Calculated properties

## orthorhombic GaB3N2P2 [Imm2, No. 44]
SOGGA results
computed smallest direct gap: 1.036 eV

## monoclinic NiPd5Ag2 [P2/m, No. 10]
PET-OMat-S (machine-learned potential) results
remark: without LO-TO splitting
highest zone-center phonon frequency: 221 cm⁻¹

## CdGaSbTe [R3m], +0.75% biaxial strain in the (0001) plane
SevenNet-0 (machine-learned potential) results
remark: without LO-TO splitting
highest zone-center phonon frequency: 160 cm⁻¹

## SrCdCu4O6 [Pmm2], +3.6% biaxial strain in the (001) plane
r2SCAN+D3(BJ) results
density of states within about 0.4 eV of the Fermi level: 0.306 states/eV per atom
energy relative to the unstrained cell: 24.66 meV/atom
mean in-plane stress, positive in tension: 9.169 GPa

## triclinic Cs3KH4O4 [P1, No. 1]
HSE12s results
computed band gap: 5.54 eV

## tetragonal LaTeF [P4/nmm, No. 129]
DFT (LDA) results
remark: doubtful: it includes the strain energy of another functional's geometry
energy relative to the P63/mmc structure: 27.25 meV/atom

## trigonal CaMg5Bi4 [P-3m1, No. 164]
DFT (r2SCAN) results
bulk modulus: 40 GPa

## AuRhS2 [R-3m]
MACE-MPA-0 (machine-learned potential) results
elastic constant C44: 13.81 GPa
Poisson's ratio (Hill average): 0.356
longitudinal speed of sound in a polycrystal: 3.861 km/s
transverse speed of sound in a polycrystal: 1.827 km/s
elastic Debye temperature: 226.7 K

## tetragonal TiPdIrAu [I-4m2, No. 119], cell parameters taken from TiPdNiAu
revTPSS results
computed band gap: 0.00 eV

## tetragonal lanthanum digermanide [I41/amd, No. 141], cell parameters taken from LaSi2
TPSS results
computed band gap: 0.00 eV
experiment: unstrained LaGe2 (ThSi2 type (tI12), I41/amd): band gap = 0 eV (a metal, no gap)

## In2Al2As3Sb [R3m], +3% uniaxial strain along [1-100]
PET-OMat-S (machine-learned potential) results
remark: without LO-TO splitting
highest zone-center phonon frequency: 339 cm⁻¹

## orthorhombic Cu5Ga [Cmmm, No. 65], biaxially strained by +2% in the (001) plane, cell otherwise fixed
PET-OMat-S (machine-learned potential) results
energy relative to the unstrained cell: 7.535 meV/atom
mean in-plane stress, positive in tension: 4.867 GPa